Computed values

With PBE, we obtain for Ta$_2$HfNbCo$_6$Al$_2$ (P3m1) a formation energy of -0.4 eV per atom.
Calculations on the lanthanum lutetium aluminum oxide LaLuAl$_2$O$_6$ (Pmma) (Pmma order with 67% unlike pairs) with MACE-MPA-0 (machine-learned potential) yield a formation energy of -3.4 eV per atom.